Computed values

| crystal | space group | system | theory | remark | binding energy of the complex (positive if association is favoured) [eV] |
|---|---|---|---|---|---|
| Cu (copper) | Fm-3m | substitutional S-S pair on Cu sites, supercell of 108 sites, pair distance 4.45 Å, ideal sites 4.37 Å apart, 2 shared host neighbours | RPBE on rescaled r2SCAN geometries | the same calculation in r2SCAN missed its lab check on indium's pairs in Cu and Ag; the interaction reaches far, so further shells and periodic images may matter | -0.058 |